First-principles data

Crystal  System  Functional  ⟨d(Al–O)⟩ over 3 O neighbors of the defect Al [Å]  d(N–Al) at the defect [Å]  Total spin moment m_spin [μB]
cubic Y2O3  aluminum incorporated on the yttrium sublattice neighboring nitrogen incorporated on the oxygen sublattice (AlY–NO), C1-symmetric defect with net charge -1  DFT-r2SCAN  1.892  1.917  0